free-standing HfO2 slab (parent phase: polar orthorhombic Pca21, orientation: (100), cation layers: 6), polar axis c, 1×2 cell, bare, doped with 1 Al for Hf and 1 interstitial H per 51 Å² cell, dopants in the middle layers
functional: PBEsol on r2SCAN+rVV10 geometries
remark: not checked against measurements; the doped film is only metastable
solution energy (taking up corundum and H2O and giving off monoclinic HfO2): 0.481 eV per Al
magnitude of the change on doping in the vacuum-level step: 0.09 eV

freestanding ZrO2 membrane with (101) faces and 6 cation layers, derived from the tetragonal P42/nmc polymorph, planes indexed in a 3.6 Å × 3.6 Å × 5.2 Å cell, no surface passivation, 2 substitutional Al (Zr site, 2nd cation layer) and 1 vacant O site per 45 Å² cell
functional: one-shot HSE06 on r2SCAN+rVV10 orbitals and geometries
remark: not checked against measurements
solution energy (taking up corundum and giving off monoclinic ZrO2): 0.589 eV per Al